Computed values

Compound  Case  Theory  Remark  log10(net TOF / s⁻¹) at 150 °C, without competing reactions  log10(net TOF / s⁻¹) at 250 °C, without competing reactions  log10(net TOF / s⁻¹) at 350 °C, without competing reactions  log10(net TOF / s⁻¹) at 450 °C, without competing reactions
methylated amorphous SiO2 with 2.8 × 10¹⁴ Si-CH3/cm² and 1.4 × 10¹⁴ OH/cm² (SiOCH model)  reaction Mo(C6H6)2 → Mo(C6H6)* + C6H6, in-plane cell area 1.45 nm², pressure of the gas 10 Pa  transition-state theory on rev-vdW-DF2//r2SCAN+rVV10  this method missed its lab check on sticking probabilities; a lower path may exist; a structure isn't fully relaxed; an upper limit; from a constrained structure, not a true saddle; one patch of a glass that a learned potential made; the slab may have a lower form; with estimated vibrations  -23.3  -18.3  -14.8  -12.4